First-principles data

According to DFT (r2SCAN), Ge2 Nb2 Ta1 (No. 127) has a shear modulus of elasticity of 94.9 GPa, a modulus of elasticity of 245 GPa, a Poisson ratio (ν) of 0.29, a theoretical density of 10.2 g/cm³, a B of 193 GPa and an elastic anisotropy (universal index) of 0.36.
At the r²SCAN+U level, F6 Fe1 Mg1 Sn1 (No. 5) shows a shear modulus of elasticity of 21.8 GPa, a modulus of elasticity of 58.5 GPa, a Poisson ratio (ν) of 0.34, a theoretical density of 4.08 g/cm³, a B of 59.5 GPa and an elastic anisotropy (universal index) of 1.0.